LaAgC (C2/m)
functional: r²SCAN
average Bader charge of La: 1.60 e
average Bader charge of Ag: -0.52 e
average Bader charge of C: -1.08 e

Sr6P3N (R-3)
functional: r2SCAN+rVV10
average Bader charge of Sr: 1.39 e
average Bader charge of P: -2.10 e
average Bader charge of N: -2.05 e

Y4RhPd2 (R-3m)
functional: r²SCAN
average Bader charge of Y: 1.55 e
average Bader charge of Rh: -1.89 e
average Bader charge of Pd: -2.16 e

Nb4TaZr (C2/m)
functional: r²SCAN
average Bader charge of Zr: 0.81 e
average Bader charge of Ta: -0.23 e
average Bader charge of Nb: -0.15 e

C2H12FFeN6O8S2 (C2/c)
functional: r2SCAN+rVV10
average Bader charge of F: -0.73 e

La5O10Se2Cl3 (C2/m)
functional: r²SCAN
average Bader charge of La: 2.18 e
average Bader charge of Se: 2.11 e
average Bader charge of Cl: -0.78 e
average Bader charge of O: -1.28 e

Ti2NiP5 (Pnma)
functional: r²SCAN
average Bader charge of Ti: 1.51 e
average Bader charge of Ni: 0.01 e
average Bader charge of P: -0.61 e

Nb4IrCo2Se12 (C2/m)
functional: r2SCAN+rVV10
average Bader charge of Co: 0.25 e
average Bader charge of Ir: -0.03 e
average Bader charge of Nb: 1.59 e
average Bader charge of Se: -0.57 e

InAuZr6 (Pm-3)
functional: r²SCAN
average Bader charge of Zr: 0.66 e
average Bader charge of Au: -2.35 e
average Bader charge of In: -1.61 e

ZnPtHfSc (F-43m)
functional: r²SCAN
average Bader charge of Sc: 1.61 e
average Bader charge of Hf: 1.56 e
average Bader charge of Pt: -2.40 e
average Bader charge of Zn: -0.77 e

Cu2Sb2Se5 (C2/m)
functional: r2SCAN+rVV10
average Bader charge of Cu: 0.47 e
average Bader charge of Sb: 0.92 e
average Bader charge of Se: -0.56 e

Nb2As (Pnma)
functional: r²SCAN
average Bader charge of Nb: 0.72 e
average Bader charge of As: -1.43 e